{"formula": "cubic trilithium antimonide", "case": "under biaxial strain of +2% in the (001) plane", "lab value": "unstrained Li3Sb (β, Fm-3m): band gap 1.25 eV", "xc": "evGW0@PBEsol", "calculated energy band gap [eV]": 1.2}
{"formula": "Y2SeH4", "sg": "R-3m", "xc": "r2SCAN meta-GGA", "calculated energy band gap [eV]": 1.6}